1. yttrium telluride (YTe3) (I41/amd, tetragonal): r²SCAN+rVV10 plasma frequency along b 7.33 eV, plasma frequency along c 0.54 eV, highest plasma frequency of any direction 7.33 eV